{"compound": "GaAl₅P₆", "space_group": "Cm", "system": "+3% biaxial strain in the (100) plane", "method": "GLLB-SC", "conduction-band effective mass [m_0]": 0.38}
{"compound": "CdB₂ZrO₆", "space_group": "R-3", "method": "rVV10", "conduction-band effective mass [m_0]": 0.64}
{"compound": "KCdLuH₆", "space_group": "P3m1", "method": "r²SCAN", "remark": "doubtful", "conduction-band effective mass [m_0]": 0.42}
{"compound": "Ga₂PAs", "space_group": "Pmn2₁", "system": "+2% biaxial strain in the (001) plane", "method": "r²SCAN", "conduction-band effective mass [m_0]": 0.08}
{"compound": "NaScTe2", "space_group": "I4/mcm", "method": "PBEsol", "conduction-band effective mass [m_0]": 0.62}
{"compound": "Pt₄SeS₇", "system": "nanosheet, +0.5% biaxial strain in its plane", "method": "GLLB-SC", "conduction-band effective mass [m_0]": 0.75}
{"compound": "Rb₃GaP₂", "space_group": "C2/c", "system": "on the lattice of K3GaP2", "method": "PBE", "conduction-band effective mass [m_0]": 0.33}
{"compound": "Hf3ZrO8", "space_group": "P1", "system": "+1.5% shear strain between [010] and [001]", "method": "PBEsol", "conduction-band effective mass [m_0]": 1.34}
{"compound": "WTeMo₂O₁₂", "space_group": "P4", "system": "-2.25% biaxial strain in the (100) plane, other dimensions held", "method": "GLLB-SC", "remark": "doubtful", "conduction-band effective mass [m_0]": 0.37}
{"compound": "CsInCl4", "space_group": "P42/nmc", "system": "at 4 GPa", "method": "PBEsol", "conduction-band effective mass [m_0]": 0.47}
{"compound": "MgGeZnO₃", "space_group": "P3m1", "method": "PBE", "conduction-band effective mass [m_0]": 0.38}
{"compound": "pre-perovskite PbTiO₃", "space_group": "I4/m", "system": "-2.25% biaxial strain in the (110) plane, other dimensions held", "method": "r²SCAN", "conduction-band effective mass [m_0]": 1.18}
{"compound": "Ga6PAs5", "space_group": "P3m1", "method": "LDA", "conduction-band effective mass [m_0]": 0.04}
{"compound": "Mg2GeHfO6", "space_group": "R3", "method": "PBEsol", "conduction-band effective mass [m_0]": 0.45}
{"compound": "K3SbS4", "space_group": "I-43m", "method": "r²SCAN", "conduction-band effective mass [m_0]": 0.62}
{"compound": "MgZn7O8", "space_group": "Pm", "system": "-0.8% uniaxial strain along [010]", "method": "PBE", "conduction-band effective mass [m_0]": 0.17}